Computed values

[PBE0-D3(BJ)/SMD//B3LYP-D4] SiON wet-etch step in which H3PO4 cleaves the Si-N bond of the model cluster Si(NHSiH3)(OSiH3)(OH)-NHSiH3 in water, 3 additional explicit water molecules, 1 M etchant, associative pathway, not the lowest path found (remark: this method missed its lab check; ωB97M-V's Si-N barriers are far below those from measured etch rates): Gibbs energy barrier at 25 °C (largest rise from the reactants or any minimum reached first) = 47.7 kJ/mol